{"formula": "Ti4Cu2O", "sg": "Fd-3m", "case": "Cd substituting for Cu, 1 in 8", "xc": "HSE03", "N(E) within ~0.4 eV of E_F [states/eV per atom]": 0.426, "DOS spin polarization near E_F [%]": -16.33, "net spin magnetisation per cell [μ_B]": 10, "largest on-site spin moment [μ_B]": 0.500}